DFT results

P21/c monoclinic HfO₂ with cation-site Al (3.12%) and anion-site F (1.56%), fully relaxed, single Hf₃₁AlO₆₃F SQS
functional: DFT (LDA)
mean static permittivity (at fixed strain): 17.3
lowest principal static permittivity (at fixed strain): 14.2
middle principal static permittivity (at fixed strain): 18.1
highest principal static permittivity (at fixed strain): 19.5

the reaction Co(tmeda)Cl* → CoCl* + tmeda* on Co/Si-terminated CoSi(100) precovered with 15.4 Si per nm², 1.56 nm² cell, tmeda: tetramethylethylenediamine
functional: r²SCAN+rVV10//rev-vdW-DF2
remark: this method puts whole depositions too far uphill; the surface itself rearranges; an adsorbed state may be short-lived; the layer rearranges into a higher form than its reference, and a lower one may exist; the layer is metastable; the slab's lower magnetic state isn't used
reaction energy (each species adsorbed separately): 0.23 eV

gaseous MeCHO, name: acetaldehyde
functional: B2GP-PLYP-D3(BJ)//ωB97X-D3(BJ)
vertical ionization energy: 10.28 eV
adiabatic ionization energy: 10.17 eV

diamond cubic Si (Fd3̄m, No. 227), Sc on a lattice site (Sc_Si), charge state +1, off-center Sc, free-carrier scattering neglected
functional: r²SCAN + T-matrix and Boltzmann transport
remark: this method missed its lab check on dopants that give free carriers; rough, as its electronic state depends on the k-points; rough, as an atom is too loosely held to be harmonic; sensitive to a small gap between the defect's levels
lattice thermal conductivity at 300 K (1e17 defects/cm³): 163 W/(m K)
lattice thermal conductivity at 300 K (1e18 defects/cm³): 154 W/(m K)
lattice thermal conductivity at 300 K (1e19 defects/cm³): 118 W/(m K)
lattice thermal conductivity at 300 K (1e20 defects/cm³): 54.9 W/(m K)

ZrO₂ + 6.25 at.% Gd (cation basis), orthorhombic Pbca, antipolar, with 1.56% of O sites empty to balance the dopant charge, on a (111) polar-phase template at -3% epitaxial strain, in its own energetically favored orientation, one Zr₃₀Gd₂O₆₃ quasirandom configuration
functional: r²SCAN+rVV10
mean Bader charge of Gd: 2.19 e
mean Bader charge of Zr: 2.68 e
mean Bader charge of O: -1.34 e

reaction Mo(C6H6)2* → Mo(cyclo[CCHCHCHCHCH])(C6H6)* + H* on Mo/N-terminated β-Mo2N(001)
functional: rev-vdW-DF2
remark: this method missed its lab check
activation barrier from the adsorbed reactant: 0.28 eV
energy of the transition state relative to the gas-phase reactant: -1.42 eV

gas-phase ion-pair formation e⁻ + SbH2(NMe2) → SbH(NMe2)⁺ + H⁻ + e⁻
functional: ωB97M-V//ωB97X-D3(BJ)
remark: not checked against measurements
thermochemical threshold energy at 0 K: 8.68 eV

MgNiGe (magnesium nickel germanide) (Pnma, No. 62)
functional: DFT (r2SCAN)
remark: not checked against measurements
ballistic conductance per area (across the (001) plane): 0.495 ×10¹⁵ S/m²
ballistic conductance per area (across the (100) plane): 0.410 ×10¹⁵ S/m²
ballistic conductance per area (across the (010) plane): 0.658 ×10¹⁵ S/m²
ballistic conductance per area (across the (110) plane): 0.599 ×10¹⁵ S/m²
ballistic conductance per area (across the (101) plane): 0.473 ×10¹⁵ S/m²
ballistic conductance per area (across the (011) plane): 0.639 ×10¹⁵ S/m²

missing O atom with 2 F atoms added, near the boundary of amorphous HfO₂ on amorphous In₃GaZn₂O₈, in the amorphous In₃GaZn₂O₈, 2.9 Å away from interface 1
functional: hybrid DFT (HSE06)
remark: one site in one model; not checked against measurements
binding energy (positive if bound) relative to 2 free F atoms (charge 0 before and after): 9.44 eV

freestanding Hf₀.₅Zr₀.₅O₂ membrane with (1̄11) faces and 5 cation layers, derived from the monoclinic P21/c polymorph, 4 HF adsorbed on each side of the slab per 44 Å² cell, alternating Hf and Zr cation planes
functional: one-shot HSE06 on r²SCAN+rVV10 orbitals and geometries
remark: not checked against measurements; sensitive to the arrangement of H; the k-mesh can miss a band edge
electron affinity (from the bulk band edge, face with the higher vacuum level): 2.07 eV
electron affinity (from the bulk band edge, face with the lower vacuum level): 1.97 eV

β-Si₃N₄ (P6₃/m, No. 176), Mg-O pair (Mg_Si–O_N), most stable configuration of each charge state
functional: DFT (r2SCAN)
remark: the supercell may bias an open shell's anisotropy; not checked against measurements
slope of the formation energy with tensile biaxial strain in the (001) plane (charge +1, Fermi level at the valence band top): -231 meV/%
slope of the formation energy with tensile strain under uniaxial stress along [100] (charge +1, Fermi level at the valence band top, minimum over orientations): -84 meV/%
slope of the formation energy with tensile strain under uniaxial stress along [100] (charge +1, Fermi level at the valence band top, maximum over orientations): -49 meV/%

decomposition of surface-bound CHCHO to surface-bound C₂H₂ and oxygen adatom on Mo(321)
functional: optB88-vdW//rev-vdW-DF2
remark: not checked against measurements
reaction energy (each species adsorbed separately): -1.78 eV